Relaxed structures from a DFT study of aniline adsorbed on GaAs(110), with one OH on each top Ga and one H on each top As

They can include metastable forms and reference structures, such as a clean host or a free molecule. Learned potentials proposed many of the starting structures, and made any amorphous part.

A slab (As30C6Ga30H31NO12), relaxed in r2SCAN+rVV10 with the first 42 atoms held:
110
Lattice="11.9803 0 0 0 11.2952 0 0 0 33" pbc="T T F"
H 0.693 4.458 5.005
H 4.683 4.457 5.003
H 8.671 4.458 5
H 0.688 10.106 5.002
H 4.677 10.106 5
H 8.676 10.107 5.001
O 3.862 4.509 5.504
O 7.853 4.507 5.505
O 11.853 4.505 5.507
O 3.858 10.156 5.505
O 7.857 10.155 5.505
O 11.848 10.156 5.504
H 2.028 2.266 5.864
H 6.022 2.264 5.863
H 10.014 2.266 5.864
H 2.027 7.912 5.863
H 6.022 7.912 5.863
H 10.016 7.911 5.863
Ga 0.007 5.607 6.942
Ga 4 5.609 6.94
Ga 7.993 5.608 6.941
Ga 0.006 11.257 6.94
Ga 3.999 11.257 6.94
Ga 7.994 11.256 6.94
As 2.003 1.36 7.065
As 5.997 1.359 7.064
As 9.991 1.36 7.066
As 2.004 7.007 7.065
As 5.997 7.007 7.065
As 9.991 7.006 7.065
Ga 1.995 2.848 9.015
Ga 5.989 2.847 9.014
Ga 9.982 2.848 9.015
As 0 4.254 8.992
As 3.993 4.253 8.988
As 7.986 4.253 8.988
Ga 1.995 8.495 9.015
Ga 5.989 8.495 9.014
Ga 9.983 8.493 9.014
As -0.001 9.901 8.988
As 3.993 9.901 8.988
As 7.987 9.9 8.988
Ga 0 0.004 10.989
Ga 4.002 0.002 10.999
As 1.998 1.414 11.004
As 5.997 1.42 11.01
As 9.979 1.412 10.977
Ga 3.99 5.633 11.007
Ga 0.006 5.675 10.977
Ga 7.976 5.666 10.974
As 2.008 7.073 10.99
As 5.978 7.068 10.99
As 9.978 7.069 11.001
Ga 7.983 11.283 11.004
Ga 9.981 2.981 12.838
Ga 1.966 2.828 13.001
Ga 6.007 2.848 13.001
As 3.982 4.221 13.024
As 0.02 4.304 12.984
As 7.968 4.312 12.989
Ga 5.985 8.448 13.005
Ga 2.008 8.504 12.971
As 8.014 9.833 12.992
As 4.011 9.895 13.005
As 11.955 9.859 12.961
Ga 10.005 8.357 13.091
As 9.995 1.523 14.762
Ga 8.062 0.086 14.857
As 6.037 6.926 14.929
As 1.953 7.014 14.895
Ga 11.852 11.27 14.935
As 1.938 1.298 14.958
As 5.973 1.324 14.979
Ga 3.961 5.637 15.031
Ga 8.199 5.696 15.031
Ga 11.815 5.699 15.002
Ga 3.947 11.203 15.08
As 10.006 7.274 15.253
H 9.982 2.322 16.033
H 5.987 7.875 16.103
H 2.043 7.958 16.071
H 1.892 2.186 16.172
H 6.063 2.227 16.181
O 11.939 4.434 16.338
O 8.194 4.459 16.397
H 11.454 9.387 16.401
O 11.212 10.322 16.416
O 3.87 4.611 16.544
O 3.745 10.154 16.537
H 9.713 10.359 16.516
O 8.679 10.523 16.505
H 9.101 4.33 16.698
H 2.953 4.385 16.736
H 4.548 9.715 16.84
H 8.208 9.848 17.028
H 11.882 4.835 17.211
H 6.866 4.961 17.759
H 5.196 5.265 17.878
N 6.127 5.499 18.203
H 8.547 6.514 18.43
C 6.416 6.805 18.471
C 7.751 7.237 18.571
H 4.362 7.449 18.595
C 5.399 7.762 18.664
C 8.05 8.561 18.852
C 5.71 9.084 18.942
H 9.09 8.856 18.952
C 7.037 9.506 19.031
H 4.906 9.794 19.1
H 7.275 10.534 19.275

A slab (As30C6Ga30H31NO12), relaxed in r2SCAN+rVV10 with the first 42 atoms held:
110
Lattice="11.9803 0 0 0 11.2952 0 0 0 33" pbc="T T F"
H 0.693 4.458 5.005
H 4.683 4.457 5.003
H 8.671 4.458 5
H 0.688 10.106 5.002
H 4.677 10.106 5
H 8.676 10.107 5.001
O 3.862 4.509 5.504
O 7.853 4.507 5.505
O 11.853 4.505 5.507
O 3.858 10.156 5.505
O 7.857 10.155 5.505
O 11.848 10.156 5.504
H 2.028 2.266 5.864
H 6.022 2.264 5.863
H 10.014 2.266 5.864
H 2.027 7.912 5.863
H 6.022 7.912 5.863
H 10.016 7.911 5.863
Ga 0.007 5.607 6.942
Ga 4 5.609 6.94
Ga 7.993 5.608 6.941
Ga 0.006 11.257 6.94
Ga 3.999 11.257 6.94
Ga 7.994 11.256 6.94
As 2.003 1.36 7.065
As 5.997 1.359 7.064
As 9.991 1.36 7.066
As 2.004 7.007 7.065
As 5.997 7.007 7.065
As 9.991 7.006 7.065
Ga 1.995 2.848 9.015
Ga 5.989 2.847 9.014
Ga 9.982 2.848 9.015
As 0 4.254 8.992
As 3.993 4.253 8.988
As 7.986 4.253 8.988
Ga 1.995 8.495 9.015
Ga 5.989 8.495 9.014
Ga 9.983 8.493 9.014
As -0.001 9.901 8.988
As 3.993 9.901 8.988
As 7.987 9.9 8.988
Ga 3.985 0.005 10.996
Ga 7.992 0.011 10.986
As 1.994 1.418 11.001
As 5.988 1.418 10.99
As 9.989 1.416 10.991
Ga -0.001 5.638 11.005
Ga 3.984 5.644 10.997
Ga 7.989 5.659 10.988
As 1.993 7.056 10.979
As 5.984 7.063 10.988
As 9.988 7.064 10.997
Ga 0.003 11.288 11
Ga 5.984 2.886 12.941
Ga 5.993 8.537 12.933
Ga 2.001 2.804 13.016
Ga 9.971 2.842 12.97
As 0.003 4.222 13.006
As 3.974 4.259 13.014
As 7.991 4.271 12.994
Ga 2 8.459 12.965
Ga 9.985 8.488 12.983
As 0.009 9.882 13.002
As 3.978 9.904 13.005
As 8 9.916 12.991
As 5.981 1.414 14.879
As 9.969 1.355 14.918
As 2.002 6.965 14.912
As 9.992 6.995 14.938
As 5.996 7.077 14.871
As 1.989 1.296 14.983
Ga 7.951 5.649 15.032
Ga 11.978 5.562 15.048
Ga 7.943 11.288 15.029
Ga 4.05 5.625 15.066
Ga 11.935 11.214 15.067
Ga 4.039 11.254 15.066
H 1.958 7.953 16.041
H 6.003 2.3 16.093
H 10.023 2.263 16.118
H 10.041 7.911 16.133
H 6.031 7.968 16.082
H 1.987 2.229 16.166
O 11.878 4.371 16.409
O 4.239 4.565 16.524
O 7.61 4.613 16.49
O 11.631 10.143 16.487
O 4.231 10.194 16.545
O 7.643 10.249 16.493
H 5.175 4.517 16.765
H 5.163 10.167 16.799
H 8.404 4.286 16.923
H 0.468 9.821 16.915
H 8.457 9.974 16.928
H 0.217 4.743 17.243
H 2.842 9.511 17.815
H 3.443 7.18 17.977
N 1.897 9.349 18.16
C 2.472 7 18.429
H 2.801 4.901 18.602
C 1.594 8.07 18.629
C 2.11 5.711 18.799
H 1.573 10.101 18.751
C 0.349 7.821 19.219
C 0.874 5.47 19.392
H 11.634 8.643 19.354
C 0 6.535 19.602
H 0.598 4.468 19.699
H 11.014 6.362 20.061

A slab (As30Ga30H24O12), relaxed in r2SCAN+rVV10 with the first 42 atoms held:
96
Lattice="11.9803 0 0 0 11.2952 0 0 0 29" pbc="T T F"
H 0.693 4.458 5.005
H 4.683 4.457 5.003
H 8.671 4.458 5
H 0.688 10.106 5.002
H 4.677 10.106 5
H 8.676 10.107 5.001
O 3.862 4.509 5.504
O 7.853 4.507 5.505
O 11.853 4.505 5.507
O 3.858 10.156 5.505
O 7.857 10.155 5.505
O 11.848 10.156 5.504
H 2.028 2.266 5.864
H 6.022 2.264 5.863
H 10.014 2.266 5.864
H 2.027 7.912 5.863
H 6.022 7.912 5.863
H 10.016 7.911 5.863
Ga 0.007 5.607 6.942
Ga 4 5.609 6.94
Ga 7.993 5.608 6.941
Ga 0.006 11.257 6.94
Ga 3.999 11.257 6.94
Ga 7.994 11.256 6.94
As 2.003 1.36 7.065
As 5.997 1.359 7.064
As 9.991 1.36 7.066
As 2.004 7.007 7.065
As 5.997 7.007 7.065
As 9.991 7.006 7.065
Ga 1.995 2.848 9.015
Ga 5.989 2.847 9.014
Ga 9.982 2.848 9.015
As 0 4.254 8.992
As 3.993 4.253 8.988
As 7.986 4.253 8.988
Ga 1.995 8.495 9.015
Ga 5.989 8.495 9.014
Ga 9.983 8.493 9.014
As -0.001 9.901 8.988
As 3.993 9.901 8.988
As 7.987 9.9 8.988
Ga 3.99 0.008 10.993
Ga 7.989 0 10.988
As 1.988 1.417 11.007
As 5.994 1.415 11.006
As 9.985 1.415 10.984
Ga 3.993 5.638 11.003
Ga 0.008 5.669 10.978
Ga 7.981 5.667 10.976
As 2.005 7.073 10.994
As 5.982 7.071 10.991
As 9.985 7.068 11.001
Ga 11.979 11.286 11.001
Ga 9.98 2.982 12.851
Ga 1.97 2.848 12.993
Ga 6.016 2.848 12.991
As 3.993 4.224 13.011
As 0.015 4.316 12.994
As 7.967 4.316 12.991
Ga 1.997 8.476 12.998
Ga 5.979 8.473 12.993
As 8.021 9.834 12.962
As 3.99 9.888 12.99
As 11.95 9.856 12.994
Ga 9.997 8.339 13.1
Ga 8.1 0.059 14.839
As 9.997 1.544 14.797
Ga 11.883 0.021 14.946
As 1.957 6.972 14.927
As 6.009 6.975 14.923
As 1.976 1.325 14.957
As 6.006 1.31 14.958
Ga 3.985 5.608 15.039
Ga 3.983 11.197 15.038
Ga 8.127 5.677 15.057
Ga 11.814 5.677 15.055
As 9.967 7.226 15.257
H 9.914 2.377 16.044
H 2.055 7.918 16.1
H 5.913 7.922 16.095
H 1.927 2.23 16.159
H 6.062 2.207 16.165
H 8.572 9.303 16.273
O 0.036 4.433 16.378
O 8.077 4.456 16.413
O 3.982 9.989 16.395
O 8.725 10.258 16.385
O 4.117 4.501 16.476
H 11.588 9.483 16.517
H 9.773 10.322 16.459
O 11.267 10.391 16.453
H 7.219 4.442 16.851
H 3.283 4.439 16.953
H 11.316 4.507 17.035
H 3.952 10.392 17.267

A slab (As30C6Ga30H31NO12), relaxed in r2SCAN+rVV10 with the first 42 atoms held:
110
Lattice="11.9803 0 0 0 11.2952 0 0 0 33" pbc="T T F"
H 0.693 4.458 5.005
H 4.683 4.457 5.003
H 8.671 4.458 5
H 0.688 10.106 5.002
H 4.677 10.106 5
H 8.676 10.107 5.001
O 3.862 4.509 5.504
O 7.853 4.507 5.505
O 11.853 4.505 5.507
O 3.858 10.156 5.505
O 7.857 10.155 5.505
O 11.848 10.156 5.504
H 2.028 2.266 5.864
H 6.022 2.264 5.863
H 10.014 2.266 5.864
H 2.027 7.912 5.863
H 6.022 7.912 5.863
H 10.016 7.911 5.863
Ga 0.007 5.607 6.942
Ga 4 5.609 6.94
Ga 7.993 5.608 6.941
Ga 0.006 11.257 6.94
Ga 3.999 11.257 6.94
Ga 7.994 11.256 6.94
As 2.003 1.36 7.065
As 5.997 1.359 7.064
As 9.991 1.36 7.066
As 2.004 7.007 7.065
As 5.997 7.007 7.065
As 9.991 7.006 7.065
Ga 1.995 2.848 9.015
Ga 5.989 2.847 9.014
Ga 9.982 2.848 9.015
As 0 4.254 8.992
As 3.993 4.253 8.988
As 7.986 4.253 8.988
Ga 1.995 8.495 9.015
Ga 5.989 8.495 9.014
Ga 9.983 8.493 9.014
As -0.001 9.901 8.988
As 3.993 9.901 8.988
As 7.987 9.9 8.988
Ga 3.975 0.04 10.966
Ga 8.024 0.015 10.973
As 1.969 1.425 11.006
As 6.002 1.41 10.998
As 10.001 1.43 10.991
Ga 11.974 5.645 11.001
Ga 3.985 5.652 10.997
Ga 7.989 5.662 10.973
As 1.987 7.069 11.003
As 5.988 7.073 10.984
As 9.986 7.065 11.011
Ga 11.965 11.266 11.015
As 7.986 4.234 12.944
Ga 6 8.618 12.876
Ga 1.957 2.834 13.014
Ga 5.998 2.815 13.001
Ga 9.989 2.811 13.009
As 3.989 4.212 12.998
As 11.962 4.265 13.012
Ga 1.993 8.491 12.996
As 3.965 9.927 12.951
As 8.068 9.893 12.96
As 11.941 9.87 13.043
Ga 9.996 8.341 13.112
Ga 8.25 0.165 14.822
Ga 8.053 5.761 14.823
As 6.028 7.141 14.779
Ga 11.705 0.143 14.943
As 6.029 1.255 14.937
Ga 4.1 5.679 14.942
As 2.004 6.964 14.936
As 1.938 1.296 14.951
Ga 11.862 5.639 15.047
Ga 3.968 11.199 15.016
As 9.961 1.787 15.176
As 9.962 7.154 15.284
H 6.002 7.993 16.023
H 1.942 2.238 16.133
H 6.069 2.153 16.149
H 2.106 7.913 16.107
H 8.553 9.3 16.198
O 7.37 4.56 16.278
H 6.369 4.598 16.419
O 4.726 4.729 16.422
O 3.968 9.958 16.35
O 8.723 10.243 16.363
O 0.16 4.545 16.512
H 11.644 9.523 16.479
H 9.768 10.288 16.468
O 11.257 10.406 16.459
H 4.231 3.932 16.636
H 0.756 4.983 17.128
H 7.809 4.611 17.151
H 3.891 10.346 17.227
H 11.217 3.397 17.745
H 10.688 1.845 18.121
N 10.682 2.817 18.392
H 10.038 5.372 18.541
C 9.447 3.308 18.73
C 9.229 4.698 18.803
H 8.519 1.383 18.98
C 8.377 2.456 19.054
C 8.004 5.202 19.231
H 7.868 6.276 19.29
C 7.158 2.972 19.466
C 6.955 4.347 19.566
H 6.353 2.289 19.714
H 6.003 4.745 19.889

A slab (As30C6Ga30H31NO12), relaxed in r2SCAN+rVV10 with the first 42 atoms held:
110
Lattice="11.9803 0 0 0 11.2952 0 0 0 33" pbc="T T F"
H 0.693 4.458 5.005
H 4.683 4.457 5.003
H 8.671 4.458 5
H 0.688 10.106 5.002
H 4.677 10.106 5
H 8.676 10.107 5.001
O 3.862 4.509 5.504
O 7.853 4.507 5.505
O 11.853 4.505 5.507
O 3.858 10.156 5.505
O 7.857 10.155 5.505
O 11.848 10.156 5.504
H 2.028 2.266 5.864
H 6.022 2.264 5.863
H 10.014 2.266 5.864
H 2.027 7.912 5.863
H 6.022 7.912 5.863
H 10.016 7.911 5.863
Ga 0.007 5.607 6.942
Ga 4 5.609 6.94
Ga 7.993 5.608 6.941
Ga 0.006 11.257 6.94
Ga 3.999 11.257 6.94
Ga 7.994 11.256 6.94
As 2.003 1.36 7.065
As 5.997 1.359 7.064
As 9.991 1.36 7.066
As 2.004 7.007 7.065
As 5.997 7.007 7.065
As 9.991 7.006 7.065
Ga 1.995 2.848 9.015
Ga 5.989 2.847 9.014
Ga 9.982 2.848 9.015
As 0 4.254 8.992
As 3.993 4.253 8.988
As 7.986 4.253 8.988
Ga 1.995 8.495 9.015
Ga 5.989 8.495 9.014
Ga 9.983 8.493 9.014
As -0.001 9.901 8.988
As 3.993 9.901 8.988
As 7.987 9.9 8.988
Ga 3.997 0.009 10.997
Ga 11.973 -0.001 10.993
As 1.992 1.412 11.008
As 5.998 1.418 11.005
As 9.979 1.411 10.975
Ga 3.982 5.631 11.011
Ga 0.008 5.668 10.982
Ga 7.987 5.67 10.973
As 2.004 7.078 10.991
As 5.977 7.059 10.975
As 9.985 7.071 11.008
Ga 7.988 11.279 11.004
Ga 9.994 2.968 12.843
Ga 1.967 2.814 13.014
Ga 6.005 2.872 12.973
As 3.973 4.228 13.037
As 0.026 4.301 12.992
As 7.982 4.304 12.979
Ga 5.977 8.449 12.974
Ga 1.993 8.53 12.958
As 8.012 9.825 12.988
As 4.009 9.902 13.008
As 11.931 9.866 12.98
Ga 9.996 8.332 13.121
Ga 8.057 0.093 14.838
As 9.992 1.528 14.783
As 5.995 1.371 14.945
As 6.033 6.93 14.885
As 1.955 7.023 14.863
As 1.939 1.267 14.986
Ga 8.175 5.646 15.036
Ga 11.847 5.69 15.035
Ga 11.824 11.244 14.987
Ga 3.962 5.637 15.063
Ga 4.012 11.242 15.064
As 9.994 7.219 15.283
H 9.877 2.368 16.025
H 5.986 7.947 15.989
H 6.077 2.276 16.145
H 1.972 7.935 16.071
H 1.923 2.184 16.181
O 8.099 4.342 16.317
H 11.341 9.318 16.324
O 0.284 4.527 16.395
O 11.2 10.269 16.441
O 8.502 10.504 16.495
O 3.802 4.643 16.579
O 4.23 10.217 16.581
H 9.476 10.293 16.596
H 2.862 4.518 16.767
H 3.403 9.801 16.845
H 11.519 4.398 16.989
H 7.831 10.027 17.128
H 7.88 4.721 17.177
H 5.773 9.743 17.701
H 4.844 7.618 18.069
N 6.689 9.566 18.13
C 5.804 7.298 18.46
C 6.842 8.219 18.58
H 5.197 5.26 18.664
C 6.002 5.969 18.814
H 6.822 10.228 18.887
C 8.077 7.806 19.077
H 8.893 8.518 19.147
C 7.231 5.561 19.323
C 8.264 6.485 19.457
H 7.384 4.528 19.613
H 9.227 6.172 19.843

A slab (As30C6Ga30H31NO12), relaxed in r2SCAN+rVV10 with the first 42 atoms held:
110
Lattice="11.9803 0 0 0 11.2952 0 0 0 33" pbc="T T F"
H 0.693 4.458 5.005
H 4.683 4.457 5.003
H 8.671 4.458 5
H 0.688 10.106 5.002
H 4.677 10.106 5
H 8.676 10.107 5.001
O 3.862 4.509 5.504
O 7.853 4.507 5.505
O 11.853 4.505 5.507
O 3.858 10.156 5.505
O 7.857 10.155 5.505
O 11.848 10.156 5.504
H 2.028 2.266 5.864
H 6.022 2.264 5.863
H 10.014 2.266 5.864
H 2.027 7.912 5.863
H 6.022 7.912 5.863
H 10.016 7.911 5.863
Ga 0.007 5.607 6.942
Ga 4 5.609 6.94
Ga 7.993 5.608 6.941
Ga 0.006 11.257 6.94
Ga 3.999 11.257 6.94
Ga 7.994 11.256 6.94
As 2.003 1.36 7.065
As 5.997 1.359 7.064
As 9.991 1.36 7.066
As 2.004 7.007 7.065
As 5.997 7.007 7.065
As 9.991 7.006 7.065
Ga 1.995 2.848 9.015
Ga 5.989 2.847 9.014
Ga 9.982 2.848 9.015
As 0 4.254 8.992
As 3.993 4.253 8.988
As 7.986 4.253 8.988
Ga 1.995 8.495 9.015
Ga 5.989 8.495 9.014
Ga 9.983 8.493 9.014
As -0.001 9.901 8.988
As 3.993 9.901 8.988
As 7.987 9.9 8.988
Ga 3.999 0.008 10.996
Ga 11.976 0.002 10.989
As 1.992 1.419 10.987
As 6.001 1.419 11.009
As 9.981 1.416 11
Ga 7.99 5.632 11.009
Ga 4.008 5.665 10.976
Ga 11.95 5.666 10.982
As 1.992 7.056 10.987
As 5.999 7.069 10.992
As 9.968 7.076 11.004
Ga 7.99 11.289 10.991
Ga 1.961 2.959 12.879
Ga 6.004 2.841 13.003
Ga 9.974 2.867 12.967
As 4.011 4.257 12.965
As 11.935 4.318 13.003
Ga 2.021 8.466 12.978
Ga 5.993 8.473 12.993
As 11.969 9.836 12.962
As 3.996 9.895 13.002
As 8.01 9.853 12.967
As 7.99 4.28 13.053
Ga 9.977 8.363 13.097
Ga 0.041 0.064 14.835
As 1.979 1.498 14.81
As 9.954 1.338 14.926
As 1.974 6.95 14.904
As 6.02 6.965 14.926
As 5.951 1.305 14.968
Ga 4.003 5.591 15.014
Ga 7.954 11.198 14.988
Ga 3.877 11.278 15.022
Ga 8.169 5.72 15.09
Ga 11.812 5.698 15.064
As 10 7.296 15.27
H 1.866 2.347 16.046
H 10.009 2.218 16.145
H 2.09 7.871 16.094
H 5.907 7.902 16.104
H 5.968 2.195 16.183
H 8.387 9.257 16.267
O 0.027 4.485 16.415
O 4.099 4.488 16.459
O 8.228 4.563 16.5
H 11.874 9.401 16.523
O 7.926 10.087 16.462
O 3.319 10.297 16.456
H 1.423 10.101 16.577
N 0.402 10.286 16.568
H 7.349 4.319 16.808
H 3.24 4.391 16.882
H 11.219 4.456 16.968
H 4.067 9.983 17.001
H 6.51 9.85 17.365
H 9.926 10.477 17.616
C 0.02 11.058 17.73
O 5.646 9.744 17.834
H 2.009 0.497 18.045
C 10.67 11.075 18.132
C 0.975 0.544 18.369
H 5.814 9.15 18.568
C 10.294 0.599 19.188
C 0.582 1.363 19.421
H 9.256 0.617 19.498
C 11.235 1.396 19.829
H 1.321 1.977 19.92
H 10.934 2.041 20.646

A slab (As30Ga30H24O12), relaxed in r2SCAN+rVV10 with the first 42 atoms held:
96
Lattice="11.9803 0 0 0 11.2952 0 0 0 29" pbc="T T F"
H 0.693 4.458 5.005
H 4.683 4.457 5.003
H 8.671 4.458 5
H 0.688 10.106 5.002
H 4.677 10.106 5
H 8.676 10.107 5.001
O 3.862 4.509 5.504
O 7.853 4.507 5.505
O 11.853 4.505 5.507
O 3.858 10.156 5.505
O 7.857 10.155 5.505
O 11.848 10.156 5.504
H 2.028 2.266 5.864
H 6.022 2.264 5.863
H 10.014 2.266 5.864
H 2.027 7.912 5.863
H 6.022 7.912 5.863
H 10.016 7.911 5.863
Ga 0.007 5.607 6.942
Ga 4 5.609 6.94
Ga 7.993 5.608 6.941
Ga 0.006 11.257 6.94
Ga 3.999 11.257 6.94
Ga 7.994 11.256 6.94
As 2.003 1.36 7.065
As 5.997 1.359 7.064
As 9.991 1.36 7.066
As 2.004 7.007 7.065
As 5.997 7.007 7.065
As 9.991 7.006 7.065
Ga 1.995 2.848 9.015
Ga 5.989 2.847 9.014
Ga 9.982 2.848 9.015
As 0 4.254 8.992
As 3.993 4.253 8.988
As 7.986 4.253 8.988
Ga 1.995 8.495 9.015
Ga 5.989 8.495 9.014
Ga 9.983 8.493 9.014
As -0.001 9.901 8.988
As 3.993 9.901 8.988
As 7.987 9.9 8.988
Ga 3.969 0.035 10.968
Ga 8.025 0.018 10.972
As 1.97 1.426 11.005
As 5.999 1.406 10.996
As 10.002 1.432 10.997
Ga 11.976 5.649 10.988
Ga 3.986 5.652 11.001
Ga 7.99 5.659 10.979
As 1.989 7.07 11.005
As 5.991 7.075 10.986
As 9.986 7.066 11.01
Ga 11.967 11.266 11.014
Ga 6.004 8.632 12.869
Ga 1.952 2.838 13.01
Ga 5.993 2.811 12.998
Ga 10.008 2.816 13.018
As 3.989 4.212 13.005
As 7.987 4.223 12.956
As 11.966 4.278 12.988
Ga 1.987 8.467 13.019
As 3.956 9.918 12.952
As 8.076 9.907 12.965
As 11.947 9.868 13.041
Ga 9.999 8.346 13.109
Ga 8.262 0.168 14.843
Ga 8.051 5.79 14.8
As 6.019 7.151 14.768
As 6.033 1.249 14.931
Ga 4.092 5.687 14.946
Ga 11.729 0.125 14.953
As 1.947 1.301 14.95
As 1.984 6.939 14.966
Ga 3.968 11.195 15.013
Ga 11.855 5.606 15.062
As 9.992 1.782 15.19
As 9.968 7.155 15.277
H 6.009 7.998 16.015
H 1.948 2.243 16.131
H 6.049 2.162 16.132
H 2.092 7.888 16.135
H 8.572 9.296 16.187
O 3.975 9.956 16.347
H 6.338 4.64 16.448
O 7.361 4.627 16.355
O 4.774 4.754 16.424
H 11.638 9.467 16.431
O 8.744 10.237 16.361
O 11.274 10.36 16.441
H 11.498 3.762 16.475
O 0.162 4.481 16.464
H 9.793 10.275 16.465
H 4.226 4.036 16.753
H 7.75 4.795 17.22
H 3.836 10.334 17.22
